Calculated properties

Calculations on GaN(0001) after 3.8 HCl per nm² adsorb on a surface having three Ga–OH and one Ga–H2O per four top-layer Ga atoms (1.05 nm² supercell) with r2SCAN+rVV10 (remark: a rebuilt layer, which a real surface needn't reach; the polar slab has an unscreened field; the starting surface has a lower form) yield a mean Bader charge of lifted surface N bonded to 2 H from the added atoms, before modification of -1.66 e, a Bader charge after modification (mean), lifted surface N bonded to 2 added H of -1.16 e, a mean intact N–Ga back-bond length prior to modification for a raised surface N atom that binds 2 added H of 1.945 angstrom and a mean intact N–Ga back-bond length after modification for a raised surface N atom bound to 2 added H of 2.028 angstrom. With r2SCAN+rVV10, we obtain for a rearranged form of bare C54-TiSi2(001), after adsorbing 30.6 F per nm² (1.57 nm² cell) (remark: a rebuilt layer, which a real surface needn't reach) a mean Bader charge of lifted surface Ti bonded to 6 F from the added atoms, before modification of 1.23 e and a Bader charge after modification (mean), lifted surface Ti bonded to 6 added F of 2.48 e. With r2SCAN+rVV10, we obtain for initially bare 4H-SiC(11-20), after adsorbing 3.7 I per nm² (1.07 nm² cell) an initial-state mean Bader charge of the surface carbon atoms that go on to bond 1 added I of -2.78 e, a final-state mean Bader charge of surface carbon bonded to 1 added I of -2.18 e, an average initial length of the C–Si back bonds left unbroken by the modification, for surface C atoms that bond to 1 added I of 1.799 angstrom and an average length of the unbroken C–Si back bonds after surface modification, for surface C atoms with 1 added I attached of 1.898 angstrom. Calculations on diamond(100)-(2×1), with one H on each dimer atom, after replacing 15.8 H per nm² by Br (1.01 nm² supercell) with r2SCAN+rVV10 (remark: a rebuilt layer, which a real surface needn't reach) yield a mean Bader charge of lifted surface C bonded to 1 Br from the added atoms, before modification of 0.01 e, a Bader charge after modification (mean), lifted surface C bonded to 1 added Br of -0.05 e, a mean interatomic distance r(C–C) in the intact back bonds before the surface is modified, for a lifted surface C that goes on to bind 1 added Br of 1.538 angstrom and a final (post-modification) average length of the surviving C–C back bonds of a lifted surface C that has gained 1 Br from the added atoms of 1.404 angstrom. Calculations on ZrN(100) + 7.2 I/nm² (adsorbed on the bare surface) (0.84 nm² supercell) with r2SCAN+rVV10 yield an initial-state mean Bader charge of the surface zirconium atoms that go on to bond 1 added I of 1.99 e, a final-state mean Bader charge of surface zirconium bonded to 1 added I of 2.15 e, an average initial length of the Zr–N back bonds left unbroken by the modification, for surface Zr atoms that bond to 1 added I of 2.268 angstrom and an average length of the unbroken Zr–N back bonds after surface modification, for surface Zr atoms with 1 added I attached of 2.293 angstrom. With r2SCAN+rVV10, we obtain for Ge(111)-H surface (one H on each top Ge atom) at an adsorbed HCl coverage of 4.8 per nm² (1.25 nm² supercell) (remark: a rebuilt layer, which a real surface needn't reach) an initial-state mean Bader charge of the surface germanium atoms that go on to bond 1 added H of 0.13 e, a final-state mean Bader charge of surface germanium bonded to 1 added H of 0.46 e, an average backbond length to Ge before the modification for surface Ge bound to 1 of the added H (intact backbonds only) of 2.446 angstrom and a dbb(Ge–Ge), mean over intact back bonds, after modification, surface Ge bonded to 1 added H of 2.434 angstrom. Calculations on the clean Ru(10-10) surface after uptake of 13.1 H atoms/nm² (0.92 nm² supercell) with r2SCAN+rVV10 (remark: r2SCAN+rVV10's magnetism here may be an artefact) yield an initial-state mean Bader charge of the surface ruthenium atoms that go on to bond 1 added H of -0.03 e, a final-state mean Bader charge of surface ruthenium bonded to 1 added H of 0.11 e, an average backbond length to Ru before the modification for surface Ru bound to 1 of the added H (intact backbonds only) of 2.642 angstrom and a dbb(Ru–Ru), mean over intact back bonds, after modification, surface Ru bonded to 1 added H of 2.646 angstrom.